Simulation summary

NH8F5 (I41/a) / r²SCAN+rVV10 / N-projected mean phonon frequency 644 cm⁻¹ / H-projected mean phonon frequency 1670 cm⁻¹ / F-projected mean phonon frequency 228 cm⁻¹
VNiMg14O16 (P4/mmm), temperature: 300 K / r²SCAN+U / a-axis lattice thermal conductivity of a single 100 nm grain 13 W/(m·K) / lattice thermal conductivity along the b axis within a single 100 nm grain 13 W/(m·K) / lattice thermal conductivity along the c axis within a single 100 nm grain 16 W/(m·K)
CdCu2GeTe3S (Cm) / r²SCAN+rVV10 / energy above the hull (EAH) 34 meV per atom / E_coh 3.29 eV per atom / crystal density 5.85 g/cm3 / SOC-corrected formation energy -0.252 eV per atom
Mg6GeO8 (Fm-3m), holes / r²SCAN + SOC / absolute Seebeck coefficient S(T = 300 K) at doping level N = 1e+18 cm⁻³ 793 uV/K / absolute Seebeck coefficient S(T = 300 K) at doping level N = 1e+19 cm⁻³ 595 uV/K / absolute Seebeck coefficient S(T = 300 K) at doping level N = 1e+20 cm⁻³ 397 uV/K / absolute Seebeck coefficient S(T = 300 K) at doping level N = 1e+21 cm⁻³ 204 uV/K
KN5 (Pnma) / DFT-r2SCAN / K RMS displacement per axis at 0 K 0.067 Å / N RMS displacement per axis at 0 K 0.079 Å
Li2Sn(OH)6·2H2O (P21/c) / r²SCAN+rVV10 and r²SCAN / frequency of the strongest IR mode 2959 cm⁻¹ / band strength A of the most intense IR absorption 5945 km/mol / total infrared absorption intensity 22422 km/mol / maximum polar LO phonon wavenumber 3545 cm⁻¹
Ti2Sc2O7 (C2/m), conduction-band electrons / r²SCAN + SOC / absolute Seebeck coefficient S(T = 600 K) at doping level N = 1e+18 cm⁻³ -815 uV/K / absolute Seebeck coefficient S(T = 600 K) at doping level N = 1e+19 cm⁻³ -617 uV/K / absolute Seebeck coefficient S(T = 600 K) at doping level N = 1e+20 cm⁻³ -419 uV/K / absolute Seebeck coefficient S(T = 600 K) at doping level N = 1e+21 cm⁻³ -223 uV/K
MnFeTiP3O12 (R3c), temperature: 300 K / r²SCAN+U / a-axis lattice thermal conductivity of a single 100 nm grain 2.2 W/(m·K) / lattice thermal conductivity along the b axis within a single 100 nm grain 2.2 W/(m·K) / lattice thermal conductivity along the c axis within a single 100 nm grain 1.9 W/(m·K)
trinickel phosphide (I-4), temperature: 600 K / DFT-r2SCAN / size of cubic forces relative to harmonic forces in per cent for classical thermal motion 28 / percent 4-phonon contribution to τ⁻¹ of heat-carrying phonons 12 / coherence contribution to lattice thermal conductivity in percent 29
CoCa2TeO6 (P21/c) / r²SCAN+U and HSE06 / frequency of the strongest IR mode 420 cm⁻¹ / band strength A of the most intense IR absorption 1049 km/mol / total infrared absorption intensity 6729 km/mol / maximum polar LO phonon wavenumber 738 cm⁻¹
Rh3BiO6 (Cmmm) / DFT-r2SCAN / DOS at E_F with SOC 0.41 per eV per atom
ordered AlAs0.5P0.5 (P-4m2), conduction-band electrons / HSE06 + SOC / absolute Seebeck coefficient S(T = 300 K) at doping level N = 1e+18 cm⁻³ -342 uV/K / absolute Seebeck coefficient S(T = 300 K) at doping level N = 1e+19 cm⁻³ -159 uV/K / absolute Seebeck coefficient S(T = 300 K) at doping level N = 1e+20 cm⁻³ -58 uV/K
HgCd2Te3 (Cmc21) / r²SCAN+rVV10 / nearest-neighbour Cd–Te distance 2.82 Å / nearest-neighbour Hg–Te distance 2.83 Å
GaVMn2 (Fm-3m) / DFT-r2SCAN / Mn RMS displacement per axis at 298 K 0.081 Å / V RMS displacement per axis at 298 K 0.073 Å / Ga RMS displacement per axis at 298 K 0.082 Å
CaTeF6 (Fm-3m) / DFT-r2SCAN (remark: has imaginary modes; without LO-TO splitting) / maximum zone-center phonon frequency (no LO-TO splitting) 576 cm⁻¹
CoZrSi (Pnma) / DFT-r2SCAN / ZPE-induced relative change in equilibrium volume 0.45 % of volume / average atomic volume at 300 K 14.90 Å3/atom / crystal density (300 K) 6.62 g/cm3 / static bulk modulus 159 GPa / B(0 K) 156 GPa / B(300 K) 153 GPa